Task: estimate the r2SCAN+rVV10//rev-vdW-DF2 result for I2 on Si-terminated RhSi(011) (MnP prototype, axes b < a < c) (remark: the same calculation in rev-vdW-DF2 missed its lab check; some starts fell apart, so it may be short-lived).
Answer: surface binding energy of the adsorbate, Eb (negative if bound) -1.25 eV and ΔE_form (ref. HI(g) and H₂(g)) -1.15 eV